Computed values

PET-MAD-S 1.6 (machine-learned potential) gives tetragonal AlNaS₂ (I4̄m2) (remark: without LO-TO splitting) a top optical phonon of 511 cm⁻¹. PET-MAD-S 1.6 (machine-learned potential) predicts that tetragonal AcSBr (P4/nmm) has an energy of formation of -2.5 eV per atom. SCAN gives CaCuCN (P4/nmm) a density of states within about 0.2 eV of the Fermi level of 0.347 states/eV per atom. PET-MAD-S 1.6 (machine-learned potential) predicts that rhombohedral Ca₂Sr₆N₄Se (R3m) ((0001) in-plane biaxial strain of +0.8%) has a lowest optical phonon at the zone centre (negative if imaginary) of 55.67 cm⁻¹. r²SCAN predicts that orthorhombic Zn₄ScCa (Pmmm) has a density of states within about 0.2 eV of the Fermi level of 0.505 states/eV per atom. HSE06 gives monoclinic HgZn₂AsI₃ (Pm) (ε_biax = +2.4% in the (010) plane, all other strains zero) (remark: without LO-TO splitting) a top optical phonon of 252 cm⁻¹. HSE06 predicts that hexagonal Sc₂GeN (P6₃/mmc) has an energy of formation of -1.4 eV per atom. HSE06 predicts that Ba4SSe3 (Cmmm) (-1.2% biaxial strain in the (100) plane) has a theoretical band gap of 2.8 eV. r²SCAN gives tetragonal Zn₂CuPd₃ (P4/mmm) an energy of formation of -0.5 eV per atom. r2SCAN+D3(BJ) predicts that rhombohedral ordered Hg₀.₄Zn₀.₆Se₀.₈Te₀.₂ (R3m) (remark: doubtful: the gap is so narrow that the bands may be inverted) has a mean electron mass of 0.04 electron masses. MACE-MPA-0 (machine-learned potential) predicts that TaIrTiAl (F-43m) (remark: not the ground state) has a volume of 16 Å³ per atom. AM05 gives TaNb2Ru6Pt3 (C2/m) (remark: doubtful: it includes the strain energy of another functional's geometry) an energy of formation of -0.4 eV per atom. HSE06 predicts that tetragonal ordered CuIn₀.₅Ga₀.₅S₂ (I4̄) has a volume of 20 Å³ per atom. r²SCAN predicts that orthorhombic Cu₃Ir (Pmmm) has a density of 12.87 g/cm³, a mean distance to the nearest neighbour of 2.532 Å, a lattice constant a of 2.541 Å, a lattice constant b of 3.735 Å, a lattice constant c of 5.205 Å and a mean distance from the Cu site to its 12 nearest neighbours of 2.591 Å. HSE06 gives orthorhombic BiAuKRb (Ama2) an energy of formation of -0.5 eV per atom. r2SCAN+D3(BJ) gives hexagonal AgCN (P6mm) (remark: doubtful) a lattice constant c of 5.184 Å and a mean distance from the Ag site to its 2 nearest neighbours of 2.013 Å.